1. LaSTe2 (space group Cmcm, No. 63): r2SCAN+D4 (remark: doubtful: it includes the strain energy of another functional's geometry) ΔEf -1.53 eV/atom
2. Cd3S2Te (space group Fdd2, No. 43), Cl atom occupying a S lattice site (site 3 of 3), 1 in 8: PET-MAD-S 1.6 (machine-learned potential) ΔE_sub 0.17 eV
3. PdPt4S8 (space group R-3m, No. 166), neutral vacancy on the S sublattice (3-fold site), 26-atom cell, from the pure elements: r2SCAN meta-GGA formation energy E_f 2.13 eV
4. H4Na2Pd (space group I4/mmm, No. 139), neutral vacancy on the Pd sublattice, 28-atom cell, from the pure elements: MS1 (remark: doubtful: it includes the strain energy of another functional's geometry) formation energy E_f 2.04 eV
5. ScMoO4F (space group C2/m), (110) surface, 10.5 Å film: GGA-PBEsol surface energy σ 0.50 J m-2
6. B4Co4FeNi3 (space group Amm2, No. 38), Ga atom occupying a Ni lattice site (next to 4 B, 6 Co, 1 Fe and 4 Ni), 1 in 9: SOGGA (remark: doubtful) mean density of states in a window of roughly ±0.4 eV centred on EF 0.883 states/eV per atom, DOS spin polarization near EF -14.50 %, total spin magnetic moment of the cell 9.527 Bohr magnetons, max. atomic spin moment ms 1.880 Bohr magnetons
7. AgCuGa2Pt4 (space group Cmmm, No. 65): SG4 theoretical Eg 0.00 eV
8. SbTaTi2 (space group P4/mmm, No. 123), (110)-oriented surface, 9.7 Å film: SevenNet-0 (machine-learned potential) surface energy σ 1.18 J m-2
9. Pt4Pd3 (space group Immm), (010) surface, 9.8 Å film: GGA-PBEsol mean density of states in a window of roughly ±0.2 eV centred on EF 1.853 states/eV per atom
10. Ti2PtAgAl2 (space group P-6m2): PET-OMat-S (machine-learned potential) lowest ω_opt(Γ) (< 0 if imaginary) 76.17 cm-1
11. PdPt2Zn4 (space group I4/mmm, No. 139), neutral Zn on the Pt site, 28-atom cell: vdW-DF-cx mean density of states in a window of roughly ±0.4 eV centred on EF 0.284 states/eV per atom
12. Pt3Cu2In (space group Cmmm), (010) surface, 12.1 Å film: HSE06 hybrid DFT workfunction 4.73 eV
13. S2Sc4Ta (space group Cmcm, No. 63): r2SCAN meta-GGA ΔEf -0.98 eV/atom
14. Ru2Co3NiAl6 (space group Pmmm), neutral C interstitial, 24-atom cell, from the pure elements: GGA-PBEsol formation energy E_f 2.81 eV
15. Hf4InMgN2 (space group P-6m2, No. 187), neutral Hf on the In site, 32-atom cell, from the pure elements: HSE06 hybrid DFT (remark: doubtful: it includes the strain energy of another functional's geometry) formation energy E_f 0.86 eV
16. L12 Rh3Ta (space group Pm-3m, No. 221): WC mean density of states in a window of roughly ±0.4 eV centred on EF 0.598 states/eV per atom
17. Cu2P2Sn (space group P-3m1, No. 164), (10-11)-oriented surface, 5.9 Å film: r2SCAN meta-GGA workfunction 4.74 eV
18. AuH3Ti3 (space group Pm-3n, No. 223), Sb atom occupying an Au lattice site, 1 in 4: GGA-PBEsol mean density of states in a window of roughly ±0.4 eV centred on EF 0.559 states/eV per atom
19. Co2NbRh (space group P4/mmm, No. 123), Cu atom occupying a Rh lattice site, 1 in 8: r2SCAN meta-GGA ΔE_sub 0.95 eV
20. WCl4 (space group C2/m), Br substituting for Cl (site 1 of 3), 1 in 24: GW (G₀W₀@r2SCAN) (remark: doubtful) theoretical widest band gap in the vicinity of the Fermi level 1.379 eV
21. TiNbSi4 (space group F222): GGA-PBEsol cell volume per atom 14.1 Å3/atom
22. ordered Rh5Si0.5Ge2.5 (space group Pm, No. 6): GGA-PBEsol mean density of states in a window of roughly ±0.4 eV centred on EF 0.525 states/eV per atom, largest normal-mode wavenumber at the simulation cell's Brillouin-zone center 351.2 cm-1, ΔE_mix vs. Pbam Rh5Si3 and Pbam Rh5Ge3 5.892 meV per atom
23. GePtRh (space group F-43m, No. 216): HSE06 hybrid DFT theoretical Eg 0.00 eV
24. cubic BAs (space group F-43m), Zn substituting for B, 1 in 16: r2SCAN meta-GGA (remark: doubtful) ΔE_sub 1.34 eV